DFT results

Crystal, Symmetry, Case, Functional, Remark, Lowest optical-branch frequency at the BZ center (negative for an imaginary mode) [cm⁻¹]
monoclinic aluminum bromide (AlBr2), C2/m, with the lattice vectors of GaBr2, PBEsol+D4, doubtful: it relaxed to a cell whose proportions differ from the given one's by over 8%, 26.07